Computed values

Q: What does RPBE//rev-vdW-DF2 give for N2H4* → NH2NH* + H* on Ru(0001) at a TMM precoverage of 2.0 nm⁻² (1.02 nm² cell, tmm: trimethylenemethane) (remark: any barrier to entering the layer is left out)?
A: The apparent activation barrier, referenced to the gas-phase reactant is 0.57 eV.

Task: estimate the r2SCAN+rVV10//rev-vdW-DF2 result for *H2O → *OH + *H on PF3*-precovered Mo(110), 3.6 PF3* nm⁻² (A = 1.12 nm²) (remark: the same calculation in rev-vdW-DF2 missed its lab check on clean surfaces' barriers; any barrier to entering the layer is left out).
Answer: apparent activation barrier, referenced to the gas-phase reactant -0.53 eV